DFT results

| Crystal | Space group | Case | Theory | Remark | Result | experiment |
|---|---|---|---|---|---|---|
| Ta2FeB2 | #127 | u: 4.0, double counting: fixed, bands: pbesol, kelvin: 600 | PBEsol+DMFT at 600 K with U = 4 eV and a fixed double counting, paramagnetic | - | paramagnet's gap by DMFT 0.0 eV; paramagnet's largest lasting local moment along one axis by DMFT 1.39 μB; largest instantaneous local moment along one axis by DMFT 2.07 μB | - |
| MgTiTe | #156 | - | r²SCAN+rVV10 | - | largest atomic moment 1.34 μB; magnetisation 0.01 T; size of the spin polarisation at Fermi level 8 % | - |
| CuSnO3 | #2 | - | r²SCAN+U | - | volume 11.6 Å³ per atom | - |
| Ba3RhAs3 | F-43m | - | r2SCAN | - | volume 34.8 Å³ per atom | - |
| PtSi2O6 | #15 | - | r2SCAN | - | magnetic moment 0.00 μB per atom | - |
| CoFeC2N6H12S4 | P1 | - | r²SCAN+rVV10 | the magnetic order is undecided | magnetic moment 0.04 μB per atom | - |
| MgNpRuO6 | Pmmn | - | r2SCAN | - | density 7.23 g/cm³; energy above competing phases 12 meV/atom; cohesive energy 5.68 eV/atom; states at Fermi level 0.11 per eV per atom | - |
| Co9Au6O20 | #166 | - | r²SCAN+U | - | density 8.00 g/cm³; states at Fermi level 0.061 per eV per atom | - |
| (21-31)-oriented Ta2Mn3Co surface | #166 | - | r2SCAN | - | surface energy 2.71 J/m² | - |
| beta-cristobalite SiO2 | I-42d | - | an optimally tuned hybrid | - | computed band gap 10.27 eV | SiO2 (α-quartz, P3121): band gap = 8.9 eV |
| Ni4RuTa3Te4 | P2/m | - | r²SCAN+rVV10 | - | magnetic moment 0.00 μB per atom | - |
| Ir2O5 | C2/c | - | r²SCAN+rVV10 | - | formation energy -0.80 eV per atom | - |
| CsAs2Cl7 | Pnma | - | r2SCAN | - | volume 32.5 Å³ per atom | - |
| Mn3Pt2Se8 | #12 | - | r2SCAN | - | largest atomic moment 4.32 μB; magnetisation 0.51 T; size of the spin polarisation at Fermi level 77 %; lead of parallel spins over the best other order 9 meV per magnetic atom | - |
| W3O5 | Pnnm | - | HSE06 | - | magnetic moment 0.00 μB per atom | - |
| Cu2S | Cmc21 | - | r2SCAN | - | computed band gap 0.90 eV | Cu2S (P21/c): band gap = 1.2 eV (p-type) |
| Sr3Mo2O7 | #15 | bands: r2scan, kelvin: 600 | r²SCAN+DMFT on the frontier bands at 600 K, paramagnetic | - | gap of the paramagnet by DMFT on the frontier bands 0.0 eV; lasting local moment by DMFT on the frontier bands 1.2 μB | - |
| ScZr2Be3Si3 | #189 | - | r2SCAN | - | formation energy -0.73 eV per atom | - |
| YZnGaO4 | P-1 | - | r2SCAN | - | volume 12.3 Å³ per atom | - |
| Na6Cd2O2(O2)3 | #156 | - | derived from G0W0@HSE06 | - | widening of HSE06's gap by G0W0 1.04 eV | - |
| LaNbS4 | #14 | - | r²SCAN+rVV10 | - | volume 22.5 Å³ per atom | - |
| BaCu4N2 | #1 | - | r2SCAN | - | volume 15.6 Å³ per atom | - |
| Ti2RuO5 | #31 | - | r²SCAN+U | - | largest atomic moment 1.02 μB; magnetisation 0.00 T; size of the spin polarisation at Fermi level 0.00 % | - |
| BaTi4Cu2 | P42/mnm | - | r2SCAN | - | magnetic moment 0.00 μB per atom | - |